{"compound": "Cd2SnGeP4", "space_group": "I-4", "method": "the study of doping limits (r2SCAN, against HSE06's band edges)", "n-type doping limit below the conduction band minimum [eV]": -0.15, "p-type Fermi level limit above Ev [eV]": 0.17, "lower of the two doping limits, each measured into the gap from its band edge [eV]": -0.15}